First-principles data

Task: estimate the HSE06 with spin–orbit coupling result for the Al0.625Ga0.375As0.125Sb0.875/InGaAs (87.5% In) heterojunction, pseudomorphic on In0.875Ga0.125As(110).
Answer: band offset CBM(In0.875Ga0.125As) − CBM(Al0.625Ga0.375As0.125Sb0.875) -1.30 eV, band offset VBM(Al0.625Ga0.375As0.125Sb0.875) − VBM(In0.875Ga0.125As) 0.361 eV, theoretical bandgap of Al0.625Ga0.375As0.125Sb0.875 1.28 eV and theoretical bandgap of In0.875Ga0.125As 0.340 eV

Q: What does HSE06 with spin–orbit coupling give for the InAlSb (6.25% In)/In0.25Ga0.75As0.1875Sb0.8125 heterojunction, pseudomorphic on In0.0625Al0.9375Sb(001)?
A: The band offset CBM(In0.25Ga0.75As0.1875Sb0.8125) − CBM(In0.0625Al0.9375Sb) is -0.903 eV, the band offset VBM(In0.0625Al0.9375Sb) − VBM(In0.25Ga0.75As0.1875Sb0.8125) is -0.395 eV, the theoretical bandgap of In0.0625Al0.9375Sb is 1.52 eV and the theoretical bandgap of In0.25Ga0.75As0.1875Sb0.8125 is 0.219 eV.

Q: What does HSE06 with spin–orbit coupling give for the AlGaSb (6.25% Al)/AlGaSb (43.75% Al) heterojunction, pseudomorphic on InAs(001)?
A: The band offset CBM(Al0.4375Ga0.5625Sb) − CBM(Al0.0625Ga0.9375Sb) is 0.298 eV, the band offset VBM(Al0.0625Ga0.9375Sb) − VBM(Al0.4375Ga0.5625Sb) is 0.164 eV, the theoretical bandgap of Al0.0625Ga0.9375Sb is 0.652 eV and the theoretical bandgap of Al0.4375Ga0.5625Sb is 1.11 eV.

Task: estimate the HSE06 with spin–orbit coupling result for the AlP/GaP heterojunction, pseudomorphic on GaAs0.8125P0.1875(001).
Answer: band offset CBM(GaP) − CBM(AlP) 0.375 eV, band offset VBM(AlP) − VBM(GaP) -0.620 eV, theoretical bandgap of AlP 1.96 eV and theoretical bandgap of GaP 1.72 eV
As measured, the interface of AlP with GaP (zincblende) has a valence band offset of 0.55 eV (GaP's edge is the higher).

Task: estimate the HSE06 with spin–orbit coupling result for the AlP/AlAs heterojunction, pseudomorphic on AlP(110).
Answer: band offset CBM(AlAs) − CBM(AlP) -0.0380 eV, band offset VBM(AlP) − VBM(AlAs) -0.818 eV, theoretical bandgap of AlP 2.25 eV and theoretical bandgap of AlAs 1.39 eV

Task: estimate the HSE06 with spin–orbit coupling result for the In0.1875Al0.125Ga0.6875As/In0.75Al0.1875Ga0.0625As heterojunction, pseudomorphic on In0.25Al0.75As(001).
Answer: band offset CBM(In0.75Al0.1875Ga0.0625As) − CBM(In0.1875Al0.125Ga0.6875As) -0.215 eV, band offset VBM(In0.1875Al0.125Ga0.6875As) − VBM(In0.75Al0.1875Ga0.0625As) -0.0907 eV, theoretical bandgap of In0.1875Al0.125Ga0.6875As 1.09 eV and theoretical bandgap of In0.75Al0.1875Ga0.0625As 0.785 eV

Q: What does HSE06 with spin–orbit coupling give for the SiGe (96.875% Ge)/SiGe (84.375% Ge) heterojunction, pseudomorphic on Si(001)?
A: The band offset CBM(Si0.15625Ge0.84375) − CBM(Si0.03125Ge0.96875) is -0.0614 eV, the band offset VBM(Si0.03125Ge0.96875) − VBM(Si0.15625Ge0.84375) is 0.131 eV, the theoretical bandgap of Si0.03125Ge0.96875 is 0.483 eV and the theoretical bandgap of Si0.15625Ge0.84375 is 0.552 eV.

Q: What does HSE06 with spin–orbit coupling give for the GaP/AlAsP (68.75% P) heterojunction, pseudomorphic on AlAs0.0625P0.9375(001)?
A: The band offset CBM(AlAs0.3125P0.6875) − CBM(GaP) is -0.481 eV, the band offset VBM(GaP) − VBM(AlAs0.3125P0.6875) is 0.381 eV, the theoretical bandgap of GaP is 2.11 eV and the theoretical bandgap of AlAs0.3125P0.6875 is 2.01 eV.

Task: estimate the HSE06 with spin–orbit coupling result for the SiGe (12.5% Ge)/SiGe (84.375% Ge) heterojunction, pseudomorphic on Si0.3125Ge0.6875(001).
Answer: band offset CBM(Si0.15625Ge0.84375) − CBM(Si0.875Ge0.125) 0.643 eV, band offset VBM(Si0.875Ge0.125) − VBM(Si0.15625Ge0.84375) -0.464 eV, theoretical bandgap of Si0.875Ge0.125 0.706 eV and theoretical bandgap of Si0.15625Ge0.84375 0.884 eV

Task: estimate the HSE06 with spin–orbit coupling result for the Zn0.125Cd0.875S0.8125Se0.1875/Zn0.3125Cd0.6875S0.5625Se0.375Te0.0625 heterojunction, pseudomorphic on Zn0.25Cd0.75Se(001).
Answer: band offset CBM(Zn0.3125Cd0.6875S0.5625Se0.375Te0.0625) − CBM(Zn0.125Cd0.875S0.8125Se0.1875) 0.0943 eV, band offset VBM(Zn0.125Cd0.875S0.8125Se0.1875) − VBM(Zn0.3125Cd0.6875S0.5625Se0.375Te0.0625) -0.272 eV, theoretical bandgap of Zn0.125Cd0.875S0.8125Se0.1875 1.88 eV and theoretical bandgap of Zn0.3125Cd0.6875S0.5625Se0.375Te0.0625 1.70 eV

Task: estimate the HSE06 with spin–orbit coupling result for the Ge/CdS heterojunction, pseudomorphic on ZnSe0.75Te0.25(110) (remark: this method failed a lab check: barrier for electrons).
Answer: band offset CBM(CdS) − CBM(Ge) -0.177 eV
In the lab, the interface of Ge with CdS shows a conduction band offset of 0 eV (in size, amorphous Ge on cleaved CdS, photoemission).

Task: estimate the HSE06 with spin–orbit coupling result for the GaAsSb (56.25% Sb)/AlSb heterojunction, pseudomorphic on InAs(001).
Answer: band offset CBM(AlSb) − CBM(GaAs0.4375Sb0.5625) 0.799 eV, band offset VBM(GaAs0.4375Sb0.5625) − VBM(AlSb) 0.333 eV, theoretical bandgap of GaAs0.4375Sb0.5625 0.287 eV and theoretical bandgap of AlSb 1.42 eV

Task: estimate the a dielectric-dependent hybrid with spin–orbit coupling result for the SrHfO3/CaHfO3 heterojunction, pseudomorphic on KTaO3(001) (remark: this method failed a lab check: barrier for electrons).
Answer: band offset CBM(CaHfO3) − CBM(SrHfO3) 0.443 eV

Q: What does a dielectric-dependent hybrid with spin–orbit coupling give for β-Al1.5Ga0.5O3/β-Al0.25Ga1.75O3 on β-Al0.5Ga1.5O3(010)?
A: The band offset CBM(β-Al0.25Ga1.75O3) − CBM(β-Al1.5Ga0.5O3) is -1.24 eV, the theoretical bandgap of β-Al1.5Ga0.5O3 is 6.78 eV and the theoretical bandgap of β-Al0.25Ga1.75O3 is 5.38 eV.

Q: What does HSE06 with spin–orbit coupling give for the MgSe/ZnSeTe (50% Te) heterojunction, pseudomorphic on InP(110)?
A: The band offset CBM(ZnSe0.5Te0.5) − CBM(MgSe) is -0.212 eV, the band offset VBM(MgSe) − VBM(ZnSe0.5Te0.5) is -1.41 eV, the theoretical bandgap of MgSe is 3.53 eV and the theoretical bandgap of ZnSe0.5Te0.5 is 1.91 eV.

Task: estimate the HSE06 with spin–orbit coupling result for the GaAsSb (62.5% Sb)/In0.0625Ga0.9375As0.4375Sb0.5625 heterojunction, pseudomorphic on GaSb(001).
Answer: band offset CBM(In0.0625Ga0.9375As0.4375Sb0.5625) − CBM(GaAs0.375Sb0.625) -0.0517 eV, band offset VBM(GaAs0.375Sb0.625) − VBM(In0.0625Ga0.9375As0.4375Sb0.5625) 0.0468 eV, theoretical bandgap of GaAs0.375Sb0.625 0.254 eV and theoretical bandgap of In0.0625Ga0.9375As0.4375Sb0.5625 0.249 eV

Task: estimate the HSE06 with spin–orbit coupling result for the ZnCdSe (6.25% Zn)/HgMgSe (6.25% Hg) heterojunction, pseudomorphic on Zn0.125Cd0.875Se(001).
Answer: band offset CBM(Hg0.0625Mg0.9375Se) − CBM(Zn0.0625Cd0.9375Se) 0.878 eV, band offset VBM(Zn0.0625Cd0.9375Se) − VBM(Hg0.0625Mg0.9375Se) 0.588 eV, theoretical bandgap of Zn0.0625Cd0.9375Se 1.41 eV and theoretical bandgap of Hg0.0625Mg0.9375Se 2.87 eV

Task: estimate the HSE06 with spin–orbit coupling result for the HgCdTe (68.75% Hg)/HgCdTe (18.75% Hg) heterojunction, pseudomorphic on CdTe(001).
Answer: band offset CBM(Hg0.1875Cd0.8125Te) − CBM(Hg0.6875Cd0.3125Te) 0.578 eV, band offset VBM(Hg0.6875Cd0.3125Te) − VBM(Hg0.1875Cd0.8125Te) 0.236 eV, theoretical bandgap of Hg0.6875Cd0.3125Te 0.105 eV and theoretical bandgap of Hg0.1875Cd0.8125Te 0.919 eV

Q: What does a dielectric-dependent hybrid with spin–orbit coupling give for the K0.5Na0.5TaO3/Ba0.5Pb0.5TiO3 heterojunction, pseudomorphic on Ba0.5Pb0.5TiO3(001) (remark: this method failed a lab check: barrier for electrons)?
A: The band offset CBM(Ba0.5Pb0.5TiO3) − CBM(K0.5Na0.5TaO3) is -0.318 eV.

Q: What does HSE06 with spin–orbit coupling give for In0.9375Ga0.0625As0.9375Sb0.0625/In0.75Al0.125Ga0.125As0.8125Sb0.1875 on InAs(001)?
A: The band offset CBM(In0.75Al0.125Ga0.125As0.8125Sb0.1875) − CBM(In0.9375Ga0.0625As0.9375Sb0.0625) is 0.226 eV, the band offset VBM(In0.9375Ga0.0625As0.9375Sb0.0625) − VBM(In0.75Al0.125Ga0.125As0.8125Sb0.1875) is -0.0554 eV, the theoretical bandgap of In0.9375Ga0.0625As0.9375Sb0.0625 is 0.202 eV and the theoretical bandgap of In0.75Al0.125Ga0.125As0.8125Sb0.1875 is 0.372 eV.

Task: estimate the HSE06 with spin–orbit coupling result for the GaSb/GaAsSb (62.5% Sb) heterojunction, pseudomorphic on GaAs0.375Sb0.625(001).
Answer: band offset CBM(GaAs0.375Sb0.625) − CBM(GaSb) -0.394 eV, band offset VBM(GaSb) − VBM(GaAs0.375Sb0.625) 0.315 eV, theoretical bandgap of GaSb 0.696 eV and theoretical bandgap of GaAs0.375Sb0.625 0.616 eV

Q: What does HSE06 with spin–orbit coupling give for the AlGaAs (31.25% Al)/Al0.375Ga0.625As0.8125P0.1875 heterojunction, pseudomorphic on GaAs(001)?
A: The band offset CBM(Al0.375Ga0.625As0.8125P0.1875) − CBM(Al0.3125Ga0.6875As) is 0.0705 eV, the band offset VBM(Al0.3125Ga0.6875As) − VBM(Al0.375Ga0.625As0.8125P0.1875) is 0.0955 eV, the theoretical bandgap of Al0.3125Ga0.6875As is 1.72 eV and the theoretical bandgap of Al0.375Ga0.625As0.8125P0.1875 is 1.88 eV.

Task: estimate the HSE06 with spin–orbit coupling result for the AlGaN (18.75% Al)/In0.1875Al0.125Ga0.6875N heterojunction, pseudomorphic on Al0.1875Ga0.8125N(10−10).
Answer: band offset CBM(In0.1875Al0.125Ga0.6875N) − CBM(Al0.1875Ga0.8125N) -0.545 eV, theoretical bandgap of Al0.1875Ga0.8125N 3.62 eV and theoretical bandgap of In0.1875Al0.125Ga0.6875N 2.83 eV

Task: estimate the HSE06 with spin–orbit coupling result for the InAlAs (87.5% In)/InGaP (81.25% In) heterojunction, pseudomorphic on InP(001).
Answer: band offset CBM(In0.8125Ga0.1875P) − CBM(In0.875Al0.125As) 0.353 eV, band offset VBM(In0.875Al0.125As) − VBM(In0.8125Ga0.1875P) 0.415 eV, theoretical bandgap of In0.875Al0.125As 0.600 eV and theoretical bandgap of In0.8125Ga0.1875P 1.37 eV